Q: What does r²SCAN+rVV10 give for (ethylcyclopentadienyl)(pyrrolyl)ruthenium adsorbed on a full inhibitor layer of bis(dimethylamino)dimethylsilane (bound by SiMe2(NMe2)2 → SiC4H12N* + C2H6N*; 1.1 per nm²) on bare TiN(100) (1.78 nm² cell) (remark: its electronic state is in doubt)?
A: The shortest N–Ti distance between the molecule and the surface (N in the molecule, Ti in the surface) is 3.10 angstrom, the h(Ru) of the precursor above the uppermost heavy atom of the unperturbed layer is 2.3 angstrom and the Bader charge of the adsorbate is 0.00 e.